We ran HSE06 on rhombohedral Pb₂Zn₅S₅Te₂ (space group R3m) and found that its electron effective mass m* is 0.81 m_0.